DFT results

formula  symmetry  system  theory  remark  density of states within about 0.4 eV of the Fermi level [states/eV per atom]
Zn7Ga3  P-1, No. 2  V_Zn^{×} (site 2 of 4), 30-atom cell  HISS  doubtful  0.202